Computed values

According to r²SCAN+rVV10, the band of the O-H stretch of hydrogen-bonded OH bonded to Si (the 2nd highest in wavenumber of 3 such; one mode per cell) at the reacting site after the step O-H* + SiMe2(NMe2)2 → O-SiMe(NMe2)2* + CH4 on a-SiO2 (4.1 OH/nm²) (1.5 nm² cell) (remark: such values missed their lab check in r2SCAN+rVV10; one small patch, and a learned potential made the glass; the product may have lower forms; rough for a hydrogen-bonded group) has an anharmonic wavenumber (Morse estimate) of 3104 cm-1. According to r²SCAN+rVV10, the band of the N-H stretch of hydrogen-bonded NH2 bonded to two Si (the higher in wavenumber of 2 such; one mode per cell) at the reacting site after the step N-H* + MoF6 → N-MoF5* + HF on β-Si3N4(0001) surface terminated with 6.0 NH2 and 6.0 NH per nm² (1.5 nm² cell) (remark: such values missed their lab check in r2SCAN+rVV10; the product may have lower forms; rough for a hydrogen-bonded group) has an anharmonic wavenumber (Morse estimate) of 2771 cm-1. According to r²SCAN+rVV10, the band of the antisymmetric N-H stretch of weakly hydrogen-bonded NH2 bonded to Al (4 modes per cell) at the reacting site before the step N-H* + Hf(NMe2)4 → N-Hf(NMe2)3* + HNMe2 on AlN(10-10) slab with a single H adsorbed on every top-layer N and a single NH2 on every top-layer Al (0.9 nm² cell) (remark: rough for a hydrogen-bonded group) has an anharmonic wavenumber (Morse estimate) of 3395 cm-1. According to r²SCAN+rVV10, the band of the O-H stretch of hydrogen-bonded OH bonded to two Al (the 3rd highest in wavenumber of 4 such; one mode per cell) at the reacting site before the step O-H* + O-MoF5* → (O)2MoF4* + HF (earlier: MoF6 binds at O-H and loses F as HF) on hydroxylated α-Al2O3(0001), with 15.3 bridging OH per nm² (1.4 nm² cell) (remark: such values missed their lab check in r2SCAN+rVV10; rough for a hydrogen-bonded group) has an anharmonic wavenumber (Morse estimate) of 3460 cm-1. According to r²SCAN+rVV10, the band of the O-H stretch of hydrogen-bonded OH bonded to two Hf (the higher in wavenumber of 2 such; one mode per cell) at the reacting site after the step O-H* + HfCl4 → O-HfCl3* + HCl on hydroxylated m-HfO2(001) (7.6 μ-OH per nm²) (1.1 nm² cell) (remark: such values missed their lab check in r2SCAN+rVV10; the product may have lower forms; rough for a hydrogen-bonded group) has an anharmonic wavenumber (Morse estimate) of 3322 cm-1.